Computed values

At the r2SCAN ΔSCF level, an O atom (bonded to 3 Al at 1.83 to 1.91 Å and 1 Mo at 2.23 Å; 2.2 Å into the amorphous Al2O3 from the electrode's outer plane) in a stack of metal-insulator-metal structure with Mo(110) electrodes and an amorphous Al2O3 dielectric (remark: atoms' shifts narrowly missed their lab check; one small model of the interface; the stack has a lower, rebuilt form; the oxide's binding energies are probably too high) shows an O 1s BE (vs. E_F, calibrated to one measured line) of 531.39 eV. According to RPBE on r2SCAN geometries, substitutional rhodium on an nickel site in a-Ni50Zr50 (mean over sites) (remark: the same calculation in r2SCAN missed its lab check; a learned potential made the glass; only 1 site gave a value; sites were chosen for an easy hop of the host's atom) has a vacancy-assisted diffusion activation energy measured from the Ni self-diffusion value (difference of migration barriers, less the binding to the vacancy) of -0.01 eV. According to optB88-vdW//rev-vdW-DF2, the elementary step *CH3O → *HCHO + *H on tetragonal-phase MoSi2(110) with mixed Mo/Si termination (remark: not checked against measurements) has an energy change of the surface reaction, each species adsorbed on its own of 0.05 eV. At the ωB97X-D3(BJ) level, the saddle point for the gas-phase ZrCl4 + SiH2Cl2 → ZrHCl3 + SiHCl3 ligand-exchange reaction (singlet path) shows a breaking Zr–Cl bond length of 2.57 Å, a breaking-bond Zr-Cl MBO of 0.54, a breaking Si–H bond length of 1.58 Å, a breaking-bond Si-H MBO of 0.61, a d(Zr–H) of the forming bond of 2.03 Å and a BO_Mayer(Zr–H) of the forming bond of 0.31. According to r2SCAN-D4/SMD//B3LYP-D4 with no outer waters, ligand exchange between [Hf(OH)6]²⁻ and C2H5NO2 in water (yielding [Hf(C2H4NO2)(OH)5]²⁻ + H2O) (ligand, in any protonation state: glycinate) (remark: not checked against measurements, and ωB97M-V/SMD's mean absolute error on binding constants is 8.1 log units) has a logarithmic equilibrium constant log K at 25 °C of 4.1. At the PBEsol level, interstitial O in the Σ5 (310)[001] symmetric tilt GB of CaF2-structured CoSi2 (one solute atom per 0.89 nm²) (remark: not checked against measurements; the fracture surfaces are metastable) shows a ΔW_sep per solute atom (Rice-Wang), as-cleaved solute site, negative for embrittlement of -0.77 eV. At the r2SCAN with spin–orbit coupling + Boltzmann transport with a constant mean free path level, SnMo6S8 Chevrel phase (r2SCAN structure) (remark: the same calculation in r2SCAN missed its lab check; the mean Hall coefficient's sign depends on the scattering that is assumed) shows a normal Hall coefficient at 295 K (low field along a, negative for n-type conduction) of 0.663 ×10⁻¹⁰ m³/C, an ordinary Hall resistivity per unit field ρ_H/B at 295 K for weak B along c (negative for electron-like conduction) of 1.04 ×10⁻¹⁰ m³/C and an orientationally averaged weak-field ordinary Hall coefficient at 295 K of 0.789 ×10⁻¹⁰ m³/C. According to harmonic transition-state theory on rev-vdW-DF2, Br atom transfer from adsorbed SiBrCl3 to the Si-terminated (112) surface of tetragonal WSi2, leaving SiCl3* (remark: this method missed its lab check on barriers) has a log10(k_1/s⁻¹), forward step, T = 200 °C of 8.4, a log10(k_1/s⁻¹), forward step, T = 300 °C of 9.1, a log10(k_1/s⁻¹), forward step, T = 400 °C of 9.6, a log10 of the reverse rate constant in s⁻¹ at 300 °C, per site at unit coverages of -5.1 and a log10 of the reaction probability per incident gas molecule at 300 °C of -3.9.